Calculated properties

Task: estimate the DFT (r2SCAN) result for Ca2OSc2Si2 in I4/mmm.
Answer: average QTAIM charge of Ca 1.39 e, average QTAIM charge of Sc 1.60 e, average QTAIM charge of Si -2.25 e and average QTAIM charge of O -1.50 e